DFT results

r²SCAN+rVV10 run on RbSrTmBr6 (P-31c) finished: distance between the nearest thulium and bromine atoms = 2.76 Å, distance between the nearest strontium and bromine atoms = 3.03 Å, distance between the nearest rubidium and bromine atoms = 3.37 Å
r2SCAN run on Ti2Te (Pnnm) finished: distance between the nearest titanium and tellurium atoms = 2.74 Å
r2SCAN run on ErPdIn (P-62m) finished: distance between the nearest palladium and indium atoms = 2.74 Å, distance between the nearest erbium and palladium atoms = 2.99 Å
r²SCAN+rVV10 run on CsAgThTe3 (Cmcm) finished: distance between the nearest silver and tellurium atoms = 2.80 Å, distance between the nearest thorium and tellurium atoms = 3.13 Å, distance between the nearest cesium and tellurium atoms = 3.78 Å
r2SCAN run on CeAlSi2 (P-3m1) finished: closest Si–Si contact distance = 2.40 Å, distance between the nearest aluminum and silicon atoms = 2.49 Å, distance between the nearest cerium and silicon atoms = 3.09 Å
r2SCAN run on Fe3Ni3Si2 (Pmmm) finished: distance between the nearest nickel and silicon atoms = 2.42 Å, closest Fe–Fe contact distance = 2.45 Å, distance between the nearest iron and nickel atoms = 2.46 Å
r²SCAN+rVV10 run on DyLa2Rb3Se6 (C2/m) finished: distance between the nearest dysprosium and selenium atoms = 2.90 Å, distance between the nearest lanthanum and selenium atoms = 3.02 Å, distance between the nearest rubidium and selenium atoms = 3.41 Å
r2SCAN run on Y2Co3Ru (R-3m) finished: distance between the nearest cobalt and ruthenium atoms = 2.57 Å, distance between the nearest yttrium and cobalt atoms = 2.98 Å